* FeIrSb6 (C2/m): r²SCAN+rVV10 states at Fermi level with spin-orbit coupling 0.03 per eV per atom
* Ni2RhPt6 (C2/m): r²SCAN states at Fermi level with spin-orbit coupling 0.74 per eV per atom, cohesive energy with spin-orbit coupling 5.10 eV/atom
* SrIrInSn (R3m): r²SCAN states at Fermi level with spin-orbit coupling 0.47 per eV per atom
* HfCu4Au (F-43m, #216): r²SCAN states at Fermi level with spin-orbit coupling 0.57 per eV per atom